Calculations on a ferroelectric o-phase (Pca21) Hf0.5Zr0.5O2 (001) layer between two grounded W (110) contacts (8 cation planes thick, ordered alloy, bcc W strained to fit the film, abrupt single-domain model, polarization counted from cubic fluorite, with Hf in place of all the outermost cations at its top interface, polarized toward the top interface) with r2SCAN+rVV10 (remark: not checked against measurements) yield a normal component of the zero-field polarization for the geometry of the film's central layers, measured from centrosymmetric cubic fluorite of 58.4 μC/cm2, an electric flux density at the center of the film of 59.6 μC/cm2, an out-of-plane strain εzz in the middle of the film (vs. bulk at the same in-plane lattice constants) of -0.2 % and an average out-of-plane polar displacement of cations relative to anions in the bulk of 0.29 Å.